With SevenNet-0 (machine-learned potential), we obtain for AlGaIn₃P₅ (C222₁) a ΔEf of -0.33 eV/atom.
Calculations on Co₃Zn (P6̄m2) with r²SCAN yield a ΔEf of 0.03 eV/atom.
With PET-MAD-S 1.6+D3(BJ) (machine-learned potential), we obtain for LaLi₂NaP₂ (P3̄m1) a ΔEf of -1.13 eV/atom.
With BEEF-vdW, we obtain for Ru₂Ta (I4₁/amd) (remark: doubtful: it includes the strain energy of another functional's geometry) a ΔEf of -0.24 eV/atom.
Calculations on Sr2MgZn (R3m) with SevenNet-0 (machine-learned potential) yield a ΔEf of -0.15 eV/atom.
Calculations on C₂Ge₅Sn₃ (Imm2) with PBEsol yield a ΔEf of 0.54 eV/atom.
With PBEsol, we obtain for AsNi₂O₈P (Imm2) a ΔEf of -1.27 eV/atom.
Calculations on Sc10Ag8SnSi (I4/mmm) with PBEsol yield a ΔEf of -0.36 eV/atom.